With r2SCAN meta-GGA, we obtain for Ag4PoSe (Amm2) an absorption of a small sphere in water (400 to 700 nm) of 10 μm²/μm³ and an absorption of a small sphere in water (700 to 1350 nm) of 4.7 μm²/μm³.
Calculations on Ca2Mg3Rh (R-3m) with r2SCAN meta-GGA yield an absorption of a small sphere in water (400 to 700 nm) of 22 μm²/μm³ and an absorption of a small sphere in water (700 to 1350 nm) of 5.6 μm²/μm³.
Calculations on Ca2MgAu2Ga3 (Cm) with r2SCAN meta-GGA yield an absorption of a small sphere in water (400 to 700 nm) of 15 μm²/μm³ and an absorption of a small sphere in water (700 to 1350 nm) of 6.0 μm²/μm³.
Calculations on MgRh6Bi4 (P-6m2) with r2SCAN meta-GGA yield an absorption of a small sphere in water (400 to 700 nm) of 14 μm²/μm³ and an absorption of a small sphere in water (700 to 1350 nm) of 5.4 μm²/μm³.
With r2SCAN meta-GGA, we obtain for KCd2Zn2P3 (R-3m) an absorption of a small sphere in water (400 to 700 nm) of 5.3 μm²/μm³ and an absorption of a small sphere in water (700 to 1350 nm) of 1.8 μm²/μm³.
Calculations on Co3TeO8 (R-3m) with r2SCAN+U+rVV10 yield an absorption of a small sphere in water (400 to 700 nm) of 1.8 μm²/μm³ and an absorption of a small sphere in water (700 to 1350 nm) of 1.9 μm²/μm³.
Calculations on Ca2Ni3Ge (R-3m) with r2SCAN meta-GGA yield an absorption of a small sphere in water (400 to 700 nm) of 28 μm²/μm³ and an absorption of a small sphere in water (700 to 1350 nm) of 4.6 μm²/μm³.
Calculations on La8AsSe3S4 (R-3m) with r2SCAN+rVV10 yield an absorption of a small sphere in water (400 to 700 nm) of 26 μm²/μm³ and an absorption of a small sphere in water (700 to 1350 nm) of 22 μm²/μm³.
With r2SCAN meta-GGA, we obtain for Sr2Al3Ge (R-3m) an absorption of a small sphere in water (400 to 700 nm) of 17 μm²/μm³ and an absorption of a small sphere in water (700 to 1350 nm) of 3.8 μm²/μm³.
Calculations on ScCo6Ge4Si2 (P6/mmm) with r2SCAN meta-GGA yield an absorption of a small sphere in water (400 to 700 nm) of 12 μm²/μm³ and an absorption of a small sphere in water (700 to 1350 nm) of 5.7 μm²/μm³.
Calculations on Ca3Ag2Au2 (Cmmm) with r2SCAN meta-GGA yield an absorption of a small sphere in water (400 to 700 nm) of 38 μm²/μm³ and an absorption of a small sphere in water (700 to 1350 nm) of 7.2 μm²/μm³.
Calculations on La4Bi2Te (I-42d) with r2SCAN+rVV10 yield an absorption of a small sphere in water (400 to 700 nm) of 14 μm²/μm³ and an absorption of a small sphere in water (700 to 1350 nm) of 12 μm²/μm³.